CSi9 (space group #119), neutral interstitial Li (Li_i), 50-site supercell by GFN1-xTB (tight binding) → density of states within about 0.4 eV of the Fermi level 0.109 states/eV per atom
rutile-type RuO2(100), film 6.7 angstroms in thickness by PBE → density of states within about 0.2 eV of the Fermi level 0.736 states/eV per atom
Ca2TiMn2O8 (space group C2/m) by PBEsol → mean distance from Mn to its 6 nearest neighbours 1.912 Å, mean distance from Ti to its 6 nearest neighbours 1.955 Å
CsRbNi2Cl6 (space group #187), neutral interstitial F (F_i), 30-site supercell by r2SCAN+rVV10 → net spin moment of the cell 11 μB, largest spin moment on one atom 1.588 μB
CsICl2(11-20) (space group #166), film 6.0 angstroms in thickness by LDA → ionization energy 6.2 eV
LiBiO3 (space group R-3c), (11-20) surface, 10.9 Å film by r2SCAN (remark: doubtful: it includes the strain energy of another functional's geometry) → surface energy 1.2 J/m2
Ga4Bi3Sb (space group #107), Ge-for-Bi substitution (Ge_Bi) (site 2 of 2), 1 of 12 replaced by LDA (remark: doubtful: it includes the strain energy of another functional's geometry) → substitution energy 0.4 eV
CoAl7 (space group P-6m2), Ni substituting for Co, 1 in 4 by PBEsol → lattice constant a 2.821 Å, lattice constant c 17.57 Å, mean distance from the doped site to its 6 nearest neighbours 2.434 Å, change in volume per atom 0.194 %